PBE0-D3(BJ) run on gaseous In(SiH3)3 finished: r(In-Si) between the central atom and the ligand = 2.585 Å, IAO atomic charge at the In centre = 0.32 e, net atomic charge of the central indium atom by Bader partitioning = 0.46 e
ωB97X-D3(BJ) run on gaseous In(SiH3)3⁻, doublet, anion of: tris(silyl)indium finished: center–ligand internuclear distance R(In–Si) = 2.561 Å, ∠Si–In–Si = 112 degrees